Calculated properties

intermetallic ScNiSn(100) [Pnma], 6.6 Å slab by r2SCAN => work function Φ 4.13 eV
TiVN2 (titanium vanadium nitride) [P4/mmm] by SevenNet-l3i5 (machine-learned potential) => θD from elastic constants 616.1 K
orthorhombic lanthanum titanium trioxide(100), 11.2 Å slab by r2SCAN => average nearest-neighbor distance 2.049 Å, geometric slab thickness excluding atomic radii 10.22 Å, min. internuclear distance 1.839 Å
Mo3SnS7Te [P3m1] by r2SCAN (remark: doubtful: it includes the strain energy of another functional's geometry) => formation enthalpy -0.62 eV/atom